aqueous-phase [LaF2(H2O)6]+, CN 8 dodecahedron, mult. = 1
functional: B3LYP-D4/C-PCM with no outer waters
bond length from La to F: 2.309 Å
shortest bond length from La to water: 2.687 Å
longest bond length from La to water: 2.726 Å

[LaF(H2O)8]2+ (solvent: water), capped square antiprismatic, singlet
functional: B3LYP-D4/C-PCM with no outer waters
bond length from La to F: 2.382 Å
shortest bond length from La to water: 2.648 Å
longest bond length from La to water: 2.750 Å